Computed values

With DD-r²SCAN, we obtain for Mo on Al's site in α-Al2O3 in R-3c (net spin 2 μB at charge -1 and 1 μB at charge -2) a generalized coordinate change ΔQ, charge states -1/-2 of 1.50 amu^½ Å and a largest single-atom relaxation between charge states -1 and -2 of 0.13 Å. Calculations on the Zn-Cr pair (Zn_{Si}–Cr_{i}) in silicon (Si) (total spin moment of 4 μB in the 0 charge state and 5 μB in the -1 charge state) with HSE06 hybrid DFT yield a generalized coordinate change ΔQ, charge states 0/-1 of 1.36 amu^½ Å and a largest single-atom relaxation between charge states 0 and -1 of 0.09 Å. With HSE06 hybrid DFT, we obtain for W replacing Hf (W_{Hf}) in polar orthorhombic hafnium oxide in No. 29 (total spin moment of 3 μB in the -1 charge state and 2 μB in the -2 charge state) (remark: one charge is never the lowest (negative U)) a generalized coordinate change ΔQ, charge states -1/-2 of 5.02 amu^½ Å and a largest single-atom relaxation between charge states -1 and -2 of 0.36 Å. With r2SCAN meta-GGA, we obtain for the Al vacancy (V_{Al}) in rhombohedral perovskite lanthanum aluminate (total spin moment of 1 μB in the 0 charge state and 0 μB in the -1 charge state) (remark: the same atoms are lower as another defect; one charge is never the lowest (negative U); the spin is unsure) a generalized coordinate change ΔQ, charge states 0/-1 of 4.10 amu^½ Å and a largest single-atom relaxation between charge states 0 and -1 of 0.46 Å.